Computed values

Ag1 F6 Ge1 in P-1, triclinic
functional: r²SCAN
NN Ge–F separation: 1.76 Å
NN Ag–F separation: 2.12 Å

Ag3ZrI2Cl6 in C2/m
functional: r2SCAN+rVV10
NN Zr–Cl separation: 2.46 Å
NN Ag–I separation: 2.76 Å

Cr2 Ir3 Mg1 in P4/mmm, tetragonal
functional: r²SCAN
NN Cr–Ir separation: 2.59 Å
NN Mg–Ir separation: 2.77 Å

Al5 Ni1 Ru4 in P4/mmm, tetragonal
functional: r²SCAN
NN Ru–Al separation: 2.53 Å
NN Ni–Al separation: 2.54 Å

Mg1 Se7 Y4 in Cm, monoclinic
functional: r2SCAN+rVV10
NN Mg–Se separation: 2.65 Å
NN Y–Se separation: 2.77 Å

B6Sb in R-3m
functional: r²SCAN
shortest B–B distance: 1.72 Å
NN B–Sb separation: 2.17 Å

Bi1 Cl6 Cs1 Hg1 in P312, trigonal
functional: r2SCAN+rVV10
NN Hg–Cl separation: 2.68 Å
NN Bi–Cl separation: 2.72 Å
NN Cs–Cl separation: 3.43 Å

Cl4 Gd1 Rb1 in P-1, triclinic
functional: r2SCAN+rVV10
NN Gd–Cl separation: 2.66 Å
NN Rb–Cl separation: 3.21 Å

Ir2 Si4 Y1 in Pnma, orthorhombic
functional: r²SCAN
NN Ir–Si separation: 2.44 Å
NN Y–Si separation: 2.85 Å

SrCa2VF8 in P2/m
functional: r2SCAN+U
NN V–F separation: 2.12 Å
NN Ca–F separation: 2.28 Å
NN Sr–F separation: 2.40 Å

ordered NiI1.5Br0.5 in C2/m, monoclinic
functional: r2SCAN+U+rVV10
NN Ni–Br separation: 2.59 Å
NN Ni–I separation: 2.72 Å

Nb4 Ru1 in C2/m, monoclinic
functional: r²SCAN
shortest Nb–Nb distance: 2.67 Å
NN Nb–Ru separation: 2.75 Å

N7 Si4 Sr1 Tm1 in P63mc, hexagonal
functional: r²SCAN
NN Si–N separation: 1.70 Å
NN Tm–N separation: 2.27 Å
NN Sr–N separation: 2.93 Å

Ba1 Lu2 Se4 in Pnma, orthorhombic
functional: r2SCAN+rVV10
NN Lu–Se separation: 2.76 Å
NN Ba–Se separation: 3.27 Å

Mn1 Pd11 in Immm, orthorhombic
functional: r²SCAN
shortest Pd–Pd distance: 2.73 Å
NN Mn–Pd separation: 2.74 Å

Au1 Cu1 Mg1 Zr1 in F-43m, cubic
functional: r²SCAN
NN Mg–Au separation: 2.83 Å
NN Mg–Cu separation: 2.83 Å
NN Zr–Cu separation: 2.83 Å